Compound; Symmetry; Case; Method; Remark; Result
Ga2O3 in the amorphous phase; -; "Ga atom (bonded to 4 O; 2.36 Å from the defect) at interstitial H (charge -1; as a hydroxyl; nearest metals Ga at 2.4 Å, Ga at 2.5 Å, Ga at 2.5 Å, Ga at 2.6 Å and Ga at 2.9 Å)"; r²SCAN; "not checked against measurements; a learned potential made the glass; metals trap two of the electrons, and in HSE06 such forms are almost never as stable as charge +1; without the cell's charged background, about 0.2 eV higher per unit of positive charge; with the core hole its sign may differ"; "initial-state Ga 1s core-level binding energy shift relative to the Ga average in the defect-free film 0.42 eV; initial-state contribution to the Ga 1s binding energy shift, referenced to the same atom with no defect present 0.21 eV"
[Ru(C3H2O4)(H2O)4]+ in aqueous media; -; "octahedral, doublet, ligand bound by 2 carboxyl O; ligand, in any protonation state: malonate"; ωB97M-V/SMD//B3LYP-D4 with no outer waters; -; "smallest Ru–O_carboxyl WBI 0.45; Ru–O(ligand carboxyl) Wiberg bond order (max.) 0.55; lowest Wiberg index between ruthenium and an aqua ligand 0.29; maximum Ru–OH₂ Wiberg bond index 0.38"
gas-phase dissociation SnMe3(tBu)⁺ → SnMe3 + tBu⁺; -; -; ωB97M-V//ωB97X-D3(BJ); not checked against measurements; reaction energy for dissociation at 0 K 1.63 eV
clean (0001) surface of ruthenium; -; "reaction nPrCOOH → C4H7O2* + H* (by C-H scission; nPrCOOH = butanoic acid), lateral cell area 1.01 nm², under 10 Pa of gas"; transition-state theory on r²SCAN+rVV10; "this method missed its lab check on sticking probabilities; assumes that the H is carried off"; "log10 of the site-normalised net rate (s⁻¹) at 150 °C, parallel reactions not considered 4.4; log10 of the site-normalised net rate (s⁻¹) at 250 °C, parallel reactions not considered 4.4; log10 of the site-normalised net rate (s⁻¹) at 350 °C, parallel reactions not considered 4.4; log10 of the site-normalised net rate (s⁻¹) at 450 °C, parallel reactions not considered 4.3"
PhSH adsorbed on dried amorphous SiO2, with strained, exposed Si and 1.4 free OH per nm²; -; molecular adsorption, coverage 0.69 nm⁻²; r²SCAN+rVV10; "one small patch, and a learned potential made the glass; the surface is metastable, as it has a lower form"; "adsorbate net charge from Bader analysis 0.11 e; change in vacuum level on adsorption -0.73 eV"
low-density amorphous structure of InGaZnO4 at 5.24 grams per cubic centimetre; -; "O atom (bonded to 1 In and 2 Ga; 3.95 Å from the defect) at interstitial H (charge -1; as H on metal; nearest metals In at 1.8 Å, Zn at 2.7 Å, Zn at 2.7 Å, Ga at 2.9 Å and Ga at 3.3 Å)"; r²SCAN; "not checked against measurements; a learned potential made the glass; usually not the lowest form at this charge; without the cell's charged background, about 0.2 eV higher per unit of positive charge; with the core hole its sign may differ"; "initial-state O 1s core-level binding energy shift relative to the O average in the defect-free film 0.34 eV; initial-state contribution to the O 1s binding energy shift, referenced to the same atom with no defect present -0.04 eV"
clean (110) surface of tungsten; -; "reaction Ru(tmm)(CO)3 → C7H5O3Ru* + H* (by C-H scission; Ru(tmm)(CO)3 = tricarbonyl(trimethylenemethane)ruthenium), 1.13 nm² periodic slab model"; optB88-vdW//r²SCAN+rVV10; r2SCAN+rVV10 missed its lab check on barriers; ΔE‡ relative to the separated reactants -4.58 eV
bare, unpassivated (001) surface of the C54 polymorph of TiSi2; -; O atom (bonded to Si and Ti of the surface) of reacted O2 (split into 2 × O (on Si and Ti)), at a coverage of 0.64/nm²; PBEsol ΔSCF on r²SCAN+rVV10 geometries; "not checked against measurements; the thin slab distorts; the surface is metastable, as it has a lower form; other products may be lower"; O 1s chemical shift from oxygen bonded to 2 H in the free H2O molecule, vacuum-referenced by adding the adsorbate-free surface's work function -5.78 eV
bare 4H-SiC(11-20); -; recoil ejection of C from the surface, outermost C atom with 3 C-Si bonds to the surface, recoil along the outward surface normal, 1.07 nm² cell, 0 K; HSE06 on r²SCAN geometries; not checked against measurements; ΔE for removal of neutral C to infinity (all atoms frozen) 9.36 eV
gaseous HfCl3(OH); -; name: trichloro(hydroxo)hafnium; ωB97X-D3(BJ); -; "vibrational zero-point energy 0.436 eV; lowest harmonic frequency 98 1/cm; largest harmonic wavenumber 4013 1/cm"
monoclinic ZrO2, space group P21/c, doped with strontium (3.12% of cation sites) and containing 1.56% compensating oxygen vacancies; -; epitaxially strained to the (001) plane of the polar phase at -2% biaxial strain, in its own lowest-energy orientation, single Zr31SrO63 SQS; r²SCAN+rVV10; not checked against measurements; energy above the polar Pca2_1 film -12.8 meV per formula unit
Ni(CH2CHCH2)Cp adsorbed on Ni/Si-terminated NiSi(111) precovered with 2.6 Si per nm²; -; periodic surface cell of 1.16 square nanometres; rev-vdW-DF2; -; "shortest interfacial Ni–Si bond, adsorbate Ni to surface Si 2.24 Å; shortest interfacial C–Si bond, adsorbate C to surface Si 1.95 Å; longest Ni-C bond length in the adsorbate 2.17 Å; longest C-C bond length in the adsorbate 1.50 Å"
HF-mediated Ge–O cleavage of Ge(OH)2F-OSiH3 in water (cluster model for the oxide of SiGe); -; 3 added explicit waters, c(etchant) = 1 mol/L, along the associative path; r²SCAN-D4/SMD//B3LYP-D4; this method missed its lab check; "ΔG(separated reactants → adduct Int4) at 25 °C 16.1 kJ mol⁻¹; G(TS5, Ge–O cleavage) − G(separated reactants) at 25 °C 22.8 kJ mol⁻¹; ΔGPC relative to isolated reactants (T = 25 °C) -0.9 kJ mol⁻¹"
the gas-phase ligand exchange Zn(CH3)2 + Zn(C2H5)2 → Zn(C2H5)(CH3) + Zn(C2H5)(CH3); -; -; ωB97M-V//ωB97X-D3(BJ); -; "κ_Eckart (highest TS, 100 °C) 1; κ_Eckart (highest TS, 200 °C) 1; κ_Eckart (highest TS, 300 °C) 1; κ_Eckart (highest TS, 400 °C) 1"
non-crystalline Al2O3 with 7.2 surface OH groups per square nanometer; -; reaction CF3COOH → O2CCF3* + H*, lateral cell area 1.11 nm², under 10 Pa of gas; transition-state theory on r²SCAN+rVV10; "this method missed its lab check on sticking probabilities; one patch of a glass that a learned potential made; other bonds change too; the product can fall back, so it assumes a further step that takes 1 s; the product is barely a minimum; the slab has a lower form; with estimated vibrations"; "log10 of the site-normalised net rate (s⁻¹) at 150 °C, parallel reactions not considered -2.0; log10 of the site-normalised net rate (s⁻¹) at 250 °C, parallel reactions not considered -2.4; log10 of the site-normalised net rate (s⁻¹) at 350 °C, parallel reactions not considered -4.2; log10 of the site-normalised net rate (s⁻¹) at 450 °C, parallel reactions not considered -5.6"
diamond cubic silicon; Fd-3m; complex formed by substitutional Al and substitutional Al, charge -1, spin 1/2, about D3d symmetry, nucleus: Al with 3 Si at 2.40 to 2.41 Å and 1 Al at 2.64 Å, part of the defect and with the most spin, mean of 2 alike; PBEsol on HSE06 geometries; the isotropic part lacks core polarization; "²⁷Al Fermi contact coupling A_iso 44.1 MHz; ²⁷Al anisotropic hyperfine constant b (A∥ = a + 2b) 27.0 MHz"
BCl2 on an otherwise clean Cu(111) surface; -; molecular adsorption, coverage 1.14 nm⁻²; r²SCAN+rVV10; a lower site may have been missed; "closest bonding distance of adsorbate Cl to surface Cu 2.72 Å; closest bonding distance of adsorbate B to surface Cu 2.09 Å; largest B-Cl bond length change upon adsorption 0.087 Å"
hydroxylated monoclinic ZrO2(-111), with 4.5 bridging OH per nm²; -; "tetrakis(dimethylamido)hafnium adsorbed on a full inhibitor layer of acetylacetone (enol) (bound by Hacac + OH* → C5H7O2* + H2O; 3.0 per nm²), 1.33 nm² cell"; transition-state theory on HSE06-D3(BJ)//r²SCAN+rVV10; "not checked against measurements; with estimated vibrations"; log10 of the rate constant for non-dissociative desorption in s⁻¹ at 150 °C 12.6
H + Sn system (two neutral atoms in free space); -; CM-frame energies, classical scattering off the repulsive wall of the lowest electronic state found; scalar-relativistic r²SCAN; not checked against measurements; "diffusion cross section at 100 eV 1.14 Å²; diffusion cross section at 300 eV 0.539 Å²; diffusion cross section at 1000 eV 0.200 Å²; diffusion cross section at 3000 eV 0.0640 Å²"
interstitial Zn atom in low-density a-SiO2; -; charge q = 0, average of all cells; r²SCAN; the glass is a bond-switching model; "Bader charge of Zn at the start of migration 0.07 e; N↑ − N↓ in the initial state of migration 0 Bohr magnetons; nearest-neighbor distance of Zn in the initial state of migration 3.62 Å; E_strain of the glass (initial state of migration) 0.00 eV"
orthorhombic Hf0.5Zr0.5O2(100) film on an amorphous SiO2 substrate; -; "Hf atom (bonded to 6 O at 2.07 to 2.32 Å; 1.9 Å from the defect's centre; 1.4 Å into the orthorhombic Hf0.5Zr0.5O2 from the interface) at an O vacancy (charge 0; 0.4 Å into the orthorhombic Hf0.5Zr0.5O2 from the interface) in a stack"; HSE06 ΔSCF; "atoms' shifts narrowly missed their lab check; one small model of the interface; the alloy is an ordered stand-in; the frozen core made Hf's shifts 21% too large in test molecules"; Hf 4f core-level shift relative to the same atom in the defect-free structure -0.69 eV
bare Mo(110); -; "surface Mo atom (bonded to H and 10 Mo; level with the adsorbate-free surface's top heavy atom; one of 2 alike) beside reacted MeSH (split into CH3S (on Mo) and H (on Mo)), coverage 0.89 per nm²"; PBEsol ΔSCF on r²SCAN+rVV10 geometries; "its lab check passed, but had no case like this; other products may be lower"; "Mo 3d5/2 binding energy (referenced to the Fermi level, calibrated to one measured line) 227.73 eV; ΔEB(Mo 3d5/2) relative to the substrate line -0.17 eV"
reaction Ir(acac)3* → Ir(CH3C(O)CC(CH3)O)(acac)2* + H* on Ir(111) precovered with 23.6 B per nm²; -; 1.61 nm² cell, acac: acetylacetonate; harmonic transition-state theory on optB88-vdW//rev-vdW-DF2; "the same calculation in rev-vdW-DF2 missed its lab check on clean surfaces' barriers; the surface itself rearranges; the layer rearranges into a higher form than its reference, and a lower one may exist; the search may have missed a lower arrangement of the layer"; log10 of the reverse rate constant in s⁻¹ at 300 °C, per site at unit coverages -26.5
Mo3Al; Pm-3n; free-standing 0.93 nm thick (100) film, 7 atomic layers, both faces Al/Mo-terminated; r²SCAN; -; g(EF), electronic density of states per atom at the Fermi level 0.719 states/(eV atom)
CH3I adsorbed on the (110) facet of Al3Ti with Al as the terminating layer; -; -; r²SCAN+rVV10//rev-vdW-DF2; the same calculation in rev-vdW-DF2 missed its lab check; "Ead (negative = bound) -0.45 eV; formation energy (gas-phase references: CH4, HI, H2) 0.28 eV"
ScNi2Ga; Fm-3m; r2SCAN-relaxed structure; HSE06; -; ρ₀ × λ, isotropic constant electron mean free path 8.56 ×10⁻¹⁶ Ω m²
gallium zinc oxide (amorphous, 5 Ga per 1 Zn); -; "Ga atom (bonded to 4 O; 3.71 Å from the defect) at an O vacancy holding one H (charge -1; as H on metal; the missing O was bonded to 3 Ga; nearest metals Ga at 1.3 Å, Ga at 2.0 Å, Ga at 2.4 Å, Ga at 3.0 Å and Ga at 3.5 Å)"; r²SCAN; "not checked against measurements; a learned potential made the glass; metals trap two of the electrons, and in HSE06 such forms are almost never as stable as charge +1; without the cell's charged background, about 0.2 eV higher per unit of positive charge; with the core hole its sign may differ"; "initial-state Ga 1s core-level binding energy shift relative to the Ga average in the defect-free film -0.02 eV; initial-state contribution to the Ga 1s binding energy shift, referenced to the same atom with no defect present 0.03 eV"
the reaction cyclo[C(CH2CH3)CH2CH2CH2CH2]* → cyclo[C(CH2CH3)CH2CH2CH2CH]* + H* on Si-terminated CoSi2(111); -; -; rev-vdW-DF2; -; "dTS(C-H), breaking bond 1.64 Å; magnitude of the imaginary vibrational wavenumber at the saddle point, slab kept rigid 403 1/cm; net Bader charge on the adsorbate in the activated complex -0.32 e; change in forward activation energy on including zero-point energy -0.20 eV"
monoclinic HfO2; P21/c; W on Hf's site, net spin 2 μB at charge 0 and 3 μB at charge -1; r²SCAN; "the host also self-traps holes; from an extrapolated curve; such barriers missed their lab check, and real ones can be far lower"; "classical h⁺ capture barrier (CCD curve crossing, q_initial = -1) 2.26 eV; Marcus-theory energy barrier to hole capture, initial charge -1 1.73 eV"
gaseous Ru(CO)4; -; -; ωB97X-D3(BJ); -; net dipole moment 1.30 D
HfCl adsorbed on Si-terminated HfSi(210) (axes b < c < a); -; -; RPBE//rev-vdW-DF2; the same calculation in rev-vdW-DF2 missed its lab check; E_form (ref. Hf(s), HCl(g), H2(g)) -0.88 eV
Ir_4 on single-layer WS2; -; most stable structure located, not reacted with the substrate; r²SCAN+rVV10; "this method missed its lab check; rests on an intact structure that is metastable against reacting with the surface"; binding energy relative to separate adsorbed clusters of 2 and 2 atoms (positive if bound) 3.90 eV